DFT results

With HSE06 on r2SCAN geometries, we obtain for an O atom (neighbours Ga at 1.84 Å (which has 4 O), Ga at 2.00 Å (4 O), In at 2.21 Å (5 O); 2.5 Å from the defect) at an O vacancy (charge +1; the missing O was bonded to 1 In and 2 Ga; nearest metals Ga at 1.5 Å, Ga at 1.7 Å, In at 2.4 Å, In at 3.4 Å and In at 3.7 Å) in melt-quenched amorphous InGaZnO4 (quench rate 270 K/ps) (remark: not checked against measurements; a learned potential made the glass; this form is never the stable one in HSE06) an isotropic ¹⁷O hyperfine coupling of -135 MHz, a principal ¹⁷O hyperfine value (smallest in size) of -118 MHz, a principal ¹⁷O hyperfine value (middle in size) of -119 MHz and a principal ¹⁷O hyperfine value (largest in size) of -166 MHz.